{"formula": "H₄NI", "sg": "P4/nmm", "xc": "PET-MAD-S 1.6+D3(BJ) (machine-learned potential)", "lowest ω_opt(Γ) (< 0 if imaginary) [cm-1]": 37.73}
{"formula": "ordered Mg₀.₅Hg₀.₂₅Zn₀.₂₅Te", "sg": "P3m1", "xc": "r2SCAN", "remark": "without LO-TO splitting", "highest optical phonon frequency at Γ [cm-1]": 279}